First-principles data

According to r2SCAN+D4, averaged at 300 K, scandium(III) iodide in P63/mmc has an average hole effective mass of 1.10 m0.
At the r2SCAN+rVV10, averaged at 300 K level, cotunnite-type SrH2 in Pnma shows an average hole effective mass of 2.59 m0.